Computed values

With PBE0, we obtain for ordered Zn0.5Cd0.5S0.5Se0.25Te0.25 in Ama2 a calculated band-gap energy of 1.79 eV.
With MS-PBEl, we obtain for PdNi3Pt3Si2 in I-4m2 (under 6 GPa pressure) a calculated band-gap energy of 0.00 eV.
With PBEsol+D3(BJ), we obtain for C14H4S12 in P-1 a calculated band-gap energy of 0.96 eV.
With HSE06+D3(BJ), we obtain for YIn2BiTe6 in Cm (in the BiIn2SbTe6 lattice) a calculated band-gap energy of 0.68 eV.
With r2SCAN, we obtain for Cr2V5Mn in I4/mmm (remark: doubtful: a missing or small moment may come from starting with too little spin, or none) a DOS near EF (about ±0.2 eV) of 1.065 states/eV per atom, a polycrystalline shear modulus in the Voigt-Reuss-Hill approximation of 36.71 GPa, a VRH Young's modulus of 104.5 GPa, an elastic stiffness coefficient c11 of 370.9 GPa, an elastic stiffness coefficient c12 of 160.2 GPa and an elastic stiffness coefficient c13 of 157.0 GPa.
Calculations on a two-dimensional structure of Sn5CdO6 with r2SCAN+rVV10 (remark: doubtful) yield a CBM depth below vacuum of 3.31 eV.
With r2SCAN, we obtain for CdSr2RhO5 in Immm an average volume per atom of 14.2 Å³ per atom.
With PBEsol, we obtain for Ru4YSi6 in I-42m ([110] axis strained uniaxially by -3%) a DOS near EF (about ±0.4 eV) of 0.346 states/eV per atom, an E_strain of 9.885 meV/atom and a tension-positive uniaxial stress of -6.755 GPa.
Calculations on Hg4BeTe5 in I-4 (+2.4% (001) biaxial strain, out-of-plane dimension fixed) with PET-OMat-S (machine-learned potential) yield an E_strain of 8.657 meV/atom and a mean in-plane stress σ∥ (positive = tensile) of 1.643 GPa.
With PBEsol, we obtain for ZnCrO2 in Cmmm a highest phonon frequency at q = 0 for the cell used in the calculation of 545.9 cm^-1.
Calculations on U2NiHgSn2 in P-6m2 with r2SCAN yield a net magnetic moment μ of 1.06 μB per atom.
Calculations on C28H14O6 in P2_1/c with PBEsol+D3 yield a mh* (harmonic average over directions) of 2.773 m0.
With r2SCAN+D3(BJ), we obtain for SnReMo2S8 in Amm2 a DOS near EF (about ±0.4 eV) of 0.276 states/eV per atom.
Calculations on ordered Cd0.5Zn0.5Se in P3m1 ((0001) in-plane biaxial strain of -3.6%) with r2SCAN (remark: without LO-TO splitting) yield an ω_max(Γ) of 218 cm^-1.
With r2SCAN+SOC, we obtain for Ba2ZnAl in Imm2 (remark: doubtful: it includes the strain energy of another functional's geometry) an E_f of -0.17 eV/atom.
With HSE06+D3(BJ), we obtain for C4H10N2S4 in P2_1/c a calculated band-gap energy of 1.37 eV.
Calculations on NiLaO6Br in P312 with PBEsol (remark: not the ground state; doubtful: two programs disagree under PBEsol) yield a polycrystalline shear modulus in the Voigt-Reuss-Hill approximation of 50.93 GPa, a VRH Young's modulus of 135.9 GPa, an elastic stiffness coefficient c11 of 231.0 GPa, an elastic stiffness coefficient c12 of 121.9 GPa, an elastic stiffness coefficient c13 of 90.46 GPa and a highest spin magnetic moment among all atomic sites of 1.506 μB.
With r2SCAN, we obtain for PbSnPd6Cd4 in C2/m an average Cd-site bond length (14 nearest neighbors) of 3.023 Å.
With rigid-ion Morse (force field), we obtain for LiNbO3-type MnTiO3 (-2.4% (0001) biaxial strain, out-of-plane dimension fixed) an E_strain of 18.62 meV/atom and a mean in-plane stress σ∥ (positive = tensile) of -12.22 GPa.
Calculations on ZrIn2Se3 in P2_1/m ((010) in-plane biaxial strain of +2.4%) with rev-vdW-DF2 yield an average volume per atom of 28.3 Å³ per atom.
Calculations on HgCoC4N4Se4 in I-4 with HSE06 yield a mh* (harmonic average over directions) of 1.684 m0 and a highest spin magnetic moment among all atomic sites of 2.512 μB.
Calculations on ordered TiSn0.5Si1.5C3 in P1 with optB88-vdW (remark: doubtful: the gap is so narrow that the bands may be crossed or inverted) yield a calculated Eg^dir of 0.087 eV.
Calculations on K3TaSe3Te in Cmc21 with PBEsol yield an E_f of -0.98 eV/atom.
Calculations on GaBa2O3Br in P4/nmm with PBEsol yield an average volume per atom of 18.3 Å³ per atom.